Simulation summary

(133) twin boundary in C54 TiSi2, a shortest, c longest by DFT (r2SCAN) → nearest-neighbor Si-Si distance (shortest) 2.45 Å, minimum Si–Ti separation 2.46 Å, nearest-neighbor Ti-Ti distance (shortest) 3.02 Å